Computed values

* gaseous Ta(CH3C(CH2)(CH3)N)(N(CH3)2)3: ωB97M-V//ωB97X-D3(BJ) spin multiplicity of the ground state 2
* a-HfF₄, reaction HfCl2* + F* + SiCl4(g) → HfCl3* + SiFCl3(g) at a top Hf atom (originally bonded to 6 F), lateral cell area of 1.39 nm²: HSE06-D3(BJ)//r²SCAN+rVV10 (remark: not checked against measurements; a state may be metastable; one site of one small amorphous model) ΔE_uptake of the ligand -0.12 eV
* hydrogenated amorphous silicon nitride (SiN:H) with 20% H (modelled as Si44N62H26), reaction Si-H + NH3 → Si-NH2 + H2 of one molecule with one Si-H bond, at one 1.49 Å bond picked for a low product, with the attacked Si bonded to 1 H and 3 N, and the leaving H to 1 Si: PBE0-D3(BJ) on r²SCAN+rVV10 geometries (remark: the same calculation in r2SCAN+rVV10 missed its lab check on reaction energies; the glass is a bond-switching model; other bonds change too) energy of reaction (referenced to the free gas and pristine glass, with the byproduct desorbed to the gas phase, negative when favorable) -0.87 eV
* gaseous Ir(SiH3)(CO)3⁻, doublet, anion of: tricarbonyl(silyl)iridium: ωB97X-D3(BJ) Hirshfeld charge on Ir -0.16 e, silyl group charge (Hirshfeld) -0.23 e, stockholder (Hirshfeld) charge on each carbon monoxide ligand -0.20 e, Hirshfeld spin on Ir 0.40, net spin on the silyl (SiH₃) ligand in the Hirshfeld scheme 0.14, Hirshfeld-integrated spin density on each CO fragment 0.15
* zinc-blende Si₀.₅Ge₀.₅, B_Ge center, an ordered alloy, charge -1, atom: Si with 1 B at 2.09 Å and 3 Ge at 2.44 Å, 2.1 Å from the defect: PBEsol ΔSCF on r²SCAN geometries (remark: such values missed their lab check; one k-point can split like atoms by about 0.3 eV; the frozen core may make Si's shifts 10 to 20% too large) Si 2p core-level shift relative to the perfect crystal -0.24 eV
* monoclinic ordered Ga₀.₁₂₅Al₀.₈₇₅N (Cm), Fe_Al center, ordered alloy, Wyckoff position 2a, coordinated by 4 N at an average distance of 1.90 Å: DD-RSH-CAM (remark: this method missed its lab check) highest stable charge state 1 e, lowest stable charge state -1 e
* gaseous trisilane (Si3H8), Si atom (bonded to 3 H and Si; one of 2 alike), molecule in vacuo: r²SCAN ΔSCF on r²SCAN+rVV10 geometries vacuum-referenced Si 2p3/2 core-level binding energy calibrated against one experimental peak 106.45 eV, Si 2p3/2 binding energy shift relative to Si bonded to 4 H in gas-phase SiH₄ -0.65 eV, Si 2p3/2 initial-state shift vs. Si bound to 4 H in SiH₄(g) 0.06 eV, final-state contribution to the Si 2p3/2 core-level shift relative to Si bonded to 4 H in gas-phase SiH₄ -0.71 eV
* InGaZnO₄ in a low-density amorphous state at 4.75 g/cm³, 19 O atoms (those within 4 Å of the defect) at an O vacancy holding one H (charge +1; as H on metal; the missing O was bonded to 2 Ga and 1 Zn; nearest metals Zn at 2.0 Å, Ga at 2.5 Å, Ga at 3.3 Å, In at 3.6 Å and In at 3.7 Å): r2SCAN meta-GGA (remark: not checked against measurements; a learned potential made the glass; includes a lasting rearrangement of the glass; without the cell's charged background, about 0.2 eV higher per unit of positive charge) average initial-state O 1s core-level binding energy shift relative to the same atoms in the defect-free structure -0.10 eV
* gaseous HfF2(NH3), name: amminedifluorohafnium: r²SCAN-D4//ωB97X-D3(BJ) (remark: not checked against measurements; the spin-orbit correction may lower a closed shell slightly too much) first vertical ionization energy 6.23 eV, AIE 5.80 eV, vertical electron affinity EA_v 0.34 eV, adiabatic EA with the anion optimized to a complex of weakly interacting fragments 0.11 eV
* gaseous CFCl⁻, doublet, anion of: chlorofluoromethylene: ωB97X-D3(BJ) d(C–F) 1.397 Å, d(C–Cl) 1.971 Å, Cl-C-F bond angle 102 °
* CH₃C(CH)O* on Cu(111): RPBE//rev-vdW-DF2 (remark: the same calculation in rev-vdW-DF2 missed its lab check) energy of formation from CH₄(g), H₂O(g) and H₂(g) 4.68 eV
* short-circuited Pd(111)/ZrO₂(001)/Pd(111) capacitor with a polar Pca2_1 film, 8 cation planes thick, fcc Pd strained to fit the film, abrupt single-domain model, polarization counted from cubic fluorite, at the interface that the polarization points away from: r²SCAN+rVV10 (remark: not checked against measurements; the electrode is strained by up to 5.9%) areal density of O(film)–Pd(electrode) contacts 15.0 per nm², shortest O(film)–Pd(electrode) distance 2.12 Å, mean contact distance d(O_film–Pd_electrode) 2.15 Å, areal density of Zr(film)–Pd(electrode) contacts 18.8 per nm², shortest Zr(film)–Pd(electrode) distance 2.95 Å, mean contact distance d(Zr_film–Pd_electrode) 3.31 Å
* gas-phase DEA reaction SeO(OH)₂ + e⁻ → Se(OH)₂ + O⁻: ωB97M-V//ωB97X-D3(BJ) (remark: not checked against measurements) thermochemical threshold Eth(0 K) 2.56 eV
* bare molybdenum(110), tricarbonyl(trimethylenemethane)ruthenium adsorbed on a full inhibitor layer of acetic acid (bound by AcOH → C2H3O* + O* + ½ H2; 3.9 per nm²), less one molecule per cell,, lateral cell area: 1.54 nm²: transition-state theory on optB88-vdW//r²SCAN+rVV10 (remark: not checked against measurements; it binds more strongly between the inhibitors; rates may be too high at low temperature; with estimated vibrations) activation energy for molecular desorption from the Arrhenius equation at 250 °C 0.74 eV, log10 of the rate coefficient for molecular desorption in s⁻¹ at 150 °C 11.2, log10 of the rate coefficient for molecular desorption in s⁻¹ at 250 °C 12.9
* one Li atom on free-standing monolayer 1H-MoSe2 with one Se vacancy in the upper face: RPBE on r²SCAN+rVV10 geometries (remark: the same calculation in r2SCAN+rVV10 missed its lab check) E_sheet + E_free atom − E_sheet+atom at the most stable site 2.17 eV, ΔE at the most stable site, relative to an adatom on the defect-free sheet -1.09 eV
* bare ruthenium(0001), reaction HfCp(NMe2)3 → C11H22HfN3* + H* (by C-H scission; HfCp(NMe2)3 = (cyclopentadienyl)tris(dimethylamido)hafnium) at a full inhibitor layer of 1-hexyne (bound by BuCCH → C6H9* + ½ H2; 6.3 per nm²), less one molecule per cell,, lateral cell area: 1.57 nm²: r²SCAN+rVV10 (remark: not checked against measurements; from a constrained structure, not a true saddle) transition-state level, with the zero of energy at the separated reactants 4.30 eV, ΔE‡ (from the adsorbed state) 4.90 eV, increase in TS energy caused by the inhibitor, relative to the uninhibited surface, each at its best site 7.36 eV